## K2AlGaSe4 (space group C2, #5)
r2SCAN meta-GGA results
longitudinal wave velocity of the polycrystalline aggregate: 2.900 km s⁻¹
speed of sound (shear waves, polycrystal): 1.608 km s⁻¹
Debye temperature from elastic constants: 171.2 K

## PdAuAg4 (space group C2/m, #12), (010) facet, thickness t = 8.1 Å
optPBE-vdW results
density of states N(E) averaged over approximately EF ± 0.2 eV: 0.274 states/eV per atom

## Au12InSb3 (space group Fmm2)
PET-OMat-S (machine-learned potential) results
remark: doubtful: it relaxed to a cell whose proportions differ from the given one's by over 8%
heat of formation: -0.02 eV per atom

## Hf2Zn2Ga (space group P4/mbm, #127), (100) facet, thickness t = 12.8 Å
r2SCAN meta-GGA results
calculated bandgap energy: 0.00 eV